DFT results

InV5 (Cmmm), keeping the V5Al lattice by r2SCAN+SOC → electronic DOS in a window of about ±0.2 eV centered on the Fermi energy 0.744 states/eV per atom
TaNi5 (P-62m) by r2SCAN+SOC → electronic DOS in a window of about ±0.2 eV centered on the Fermi energy 0.761 states/eV per atom
AgAuSc (I4mm) by LDA+SOC → electronic DOS in a window of about ±0.2 eV centered on the Fermi energy 0.384 states/eV per atom
AgCu2SbTe4 (I-42m) by r2SCAN meta-GGA → electronic DOS in a window of about ±0.2 eV centered on the Fermi energy 0.170 states/eV per atom, G_Hill 18.08 GPa, polycrystalline Young's modulus (Hill) 48.38 GPa, single-crystal elastic constant C11 64.51 GPa, single-crystal elastic constant C12 42.88 GPa, single-crystal elastic constant C13 41.88 GPa
Cu2Sc3Zn (P4/mmm), +1% strain along the [110] axis, no transverse cell relaxation by HSE06 hybrid DFT → electronic DOS in a window of about ±0.2 eV centered on the Fermi energy 0.511 states/eV per atom, total energy per atom referenced to zero strain 0.850 meV atom⁻¹, axial stress under uniaxial loading (tensile positive) 1.484 GPa
AlCuNiTi (F-43m) by optB86b-vdW → electronic DOS in a window of about ±0.2 eV centered on the Fermi energy 0.519 states/eV per atom, mean Fermi speed 3.127 10⁵ m/s, G_Hill 64.05 GPa, polycrystalline Young's modulus (Hill) 169.0 GPa, single-crystal elastic constant C11 198.6 GPa, single-crystal elastic constant C12 135.1 GPa
MoNbW8 (P-1), (001) in-plane biaxial strain of -3% by DFT-LDA → electronic DOS in a window of about ±0.2 eV centered on the Fermi energy 0.459 states/eV per atom
Al2Cu (Pmmm) by rev-vdW-DF2 → electronic DOS in a window of about ±0.2 eV centered on the Fermi energy 0.290 states/eV per atom